First-principles data

crystal	symmetry	experimental value	functional	result
Ca6ZrS8	Fm-3m	-	r2SCAN meta-GGA	rigidity modulus 37 GPa; elastic modulus 91 GPa
Ba2Sr(BO3)2	C2/m	-	r2SCAN meta-GGA	rigidity modulus 34 GPa; elastic modulus 90 GPa
B19 MoIr	Pmma	-	r2SCAN meta-GGA	rigidity modulus 182 GPa; elastic modulus 462 GPa
TiV2	P-3m1	-	r2SCAN meta-GGA	mass density 5.49 g cm⁻³; formation energy ΔEcp relative to the most competing phases 31 meV atom⁻¹; cohesive energy Ec 4.66 eV atom⁻¹; DOS at the Fermi level 1.23 per eV per atom
HfVW	Cmcm	-	r2SCAN meta-GGA	bulk modulus 196 GPa
Ba3Sr3Bi2N2	P63/mmc	-	HSE06 hybrid DFT	calculated energy gap 1.3 eV
TiMn3	Cm	-	r2SCAN meta-GGA	highest magnetic moment on any atom 3.74 Bohr magnetons; μ_0M_s 0.00 T; absolute spin polarisation at the Fermi level 0.00 %
ScRuGe (11-21) surface	P-62m	-	r2SCAN meta-GGA	surface energy σ 1.8 J m⁻²
TiCu2P (1 1 6) surface	I41/amd	-	r2SCAN meta-GGA	surface energy σ 1.4 J m⁻²
antiperovskite Mn3ZnN	Pm-3m	-	r2SCAN meta-GGA	mass density 6.59 g cm⁻³; formation energy ΔEcp relative to the most competing phases -19 meV atom⁻¹; DOS at the Fermi level 0.54 per eV per atom
CuAu2NbTe4	P-42m	-	r2SCAN+rVV10	rigidity modulus 21 GPa; elastic modulus 52 GPa
NdFe6Ga6	Immm	-	r2SCAN meta-GGA	E_form -0.2 eV atom⁻¹
BiCl3	R3m	BiCl3 (phase not stated): cohesive energy 2.47 eV per atom (heats of formation)	AFQMC on cohesion (with the RPA's size correction)	AFQMC atomization energy per atom 2.74 eV atom⁻¹; relative correlation contribution to the cohesive energy 54.4 %
Sr3OTe2	Pnma	-	r2SCAN meta-GGA	rigidity modulus 23 GPa; elastic modulus 57 GPa
Ca3GaAs3	Pnma	-	r2SCAN+rVV10	E_form -1.2 eV atom⁻¹
SrV2O5	Pmmn	-	r2SCAN+U+rVV10	bulk modulus 69 GPa